DFT results

| Formula | Symmetry | System | Theory | Remark | Result |
|---|---|---|---|---|---|
| alpha-Al2O3 | R-3c | Ga on Al's site next to interstitial Cu, charge +3, spin 1, about C1 symmetry, nucleus: O with 1 Cu at 1.92 Å and 4 Al at 1.92 to 2.12 Å, 1.92 Å from the atom with the most spin | r2SCAN on HSE06 geometries | in a test radical the isotropic part was over 25% off the all-electron value | isotropic ¹⁷O hyperfine coupling a -21.8 MHz; axial ¹⁷O hyperfine coupling b (A∥ = a + 2b) -15.0 MHz |
| monoclinic ZrO2 | - | pair made of substitutional Y on the Zr site and substitutional Cl on the O site (YZr–ClO), charge -1, spin 1/2, on the O site with 3 Zr at a mean 2.09 Å, about C1 symmetry, nucleus: O with 4 Zr at 2.12 to 2.34 Å, 2.12 Å from the atom with the most spin | hybrid DFT (HSE06) | - | isotropic ¹⁷O hyperfine coupling a 2.04 MHz; axial ¹⁷O hyperfine coupling b (A∥ = a + 2b) -6.33 MHz; quadrupole coupling eQVzz/h of ¹⁷O 0.20 MHz; field-gradient asymmetry η 0.75; net spin on the atom (in its Voronoi cell) 0.069 electrons; net p spin on the atom (in its PAW sphere) 0.013 electrons |